DFT results

| Formula | Symmetry | Theory | Remark | ΔH_mix relative to Sb2AsS2 (C2/m) and Sb2AsTe2 (C2/m) [meV atom⁻¹] |
|---|---|---|---|---|
| Sb2AsTeS | C2/m | r2SCAN-L | doubtful: it includes the strain energy of another functional's geometry | -0.972 |
| Sb4As2Te3S | Cm | r2SCAN-L | doubtful: it includes the strain energy of another functional's geometry | 7.695 |